DFT results

We ran r²SCAN+D4 on F4 N3 Y5 [No. 166] and found that its bulk modulus is 122 GPa.

We ran r²SCAN on B1 Ge1 H4 N1 O4 [No. 33] and found that its bulk modulus is 76 GPa.